tetragonal Cu<sub>2</sub>WTi (space group No. 123) | PET-OMat-S (machine-learned potential) (remark: without LO-TO splitting) | top optical phonon: 236 cm⁻¹
cubic ScLiAg<sub>2</sub>Cl<sub>6</sub> (space group No. 225) | DFT-PBE (remark: without LO-TO splitting) | top optical phonon: 325 cm⁻¹